Computed values

| Crystal | Symmetry | Functional | Heat of formation [eV/atom] | lab value |
|---|---|---|---|---|
| RbNb(PO4)2 | C2/c | r²SCAN | -2.60 | - |
| Th3CoBe2Al3 | P-62m | r²SCAN | -0.29 | - |
| NaMg2PdPt2 | P4/mmm | r²SCAN | -0.60 | - |
| CdGa2Se4 | R-3m | r2SCAN+D4 | -0.66 | - |
| Li4MgSeS2 | R3m | HSE | -1.44 | - |
| TlBi | Pm-3m | r2SCAN+rVV10 | 0.10 | - |
| CaAl2O4 | Fd-3m | HSE | -3.02 | CaAl2O4 (P21/c): formation enthalpy -2326.3 kJ/mol (298.15 K) |
| CsSn(CO3)F | Cm | r²SCAN | -1.88 | - |